Simulation summary

Compound	Space group	Case	Functional	e²qQ/h of ²⁷Al [MHz]	Voronoi spin population of the atom [electrons]
alpha-Al2O3	R-3c	P on O's site, charge 0, spin 1/2, about C2 symmetry, nucleus: Al with 5 O at 1.79 to 2.14 Å and 1 P at 2.24 Å, 2.24 Å from the atom with the most spin, mean of 2 alike	PBEsol on HSE06 geometries	-11.8	0.041